At the HISS level, self-trapped holes (a peroxide at charge +2) in amorphous Ga-Zn oxide (Ga:Zn = 1:1) (remark: a learned potential made the glass; not checked against measurements, and a related check on crystals missed) shows a SD of ε(+2/0) over sites at the valence band top of 0.24 eV and a standard deviation over sites at the valence band maximum of the transition level ε(+2/0) relative to the VBM of 0.22 eV.